Computed values

[DD-PBE0 on HSE06 geometries] 4H-SiC (space group P63mc), Mg on Si's site next to interstitial O, 4H polytype, charge +1, spin 1/2, on the quasi-cubic site of Si, about C1 symmetry, nucleus: C with 4 Si at 1.87 to 1.90 Å, 2.85 Å from the atom with the most spin: isotropic ¹³C hyperfine coupling a = 11.7 MHz, axial ¹³C hyperfine coupling b (A∥ = a + 2b) = 7.23 MHz, net spin on the atom (in its Voronoi cell) = 0.065 electrons
[PBEsol on HSE06 geometries] cubic diamond (C), Mg_C–O_C pair, charge +2, spin 1, about C3v symmetry, nucleus: C with 4 C at 1.52 to 1.55 Å, 2.32 Å from the atom with the most spin, mean of 3 alike: isotropic ¹³C hyperfine coupling a = 10.1 MHz, axial ¹³C hyperfine coupling b (A∥ = a + 2b) = 2.46 MHz, net spin on the atom (in its Voronoi cell) = 0.036 electrons